Simulation summary

| Crystal | Space group | Functional | Bulk modulus B [GPa] |
|---|---|---|---|
| Li2CaY3S6 | C2/m | r²SCAN | 60 |